Calculated properties

F impurity in a Σ5(001) twist boundary of FCC Cu, substitutional (Cu replaced), solute loading 1.56 atoms per nm² | r2SCAN meta-GGA | minimum F-Cu internuclear distance: 2.02 angstrom | Bader charge on the fluorine solute: -0.76 e | extra boundary-normal displacement of the grains compared with the clean boundary (positive = expansion): 0.00 angstrom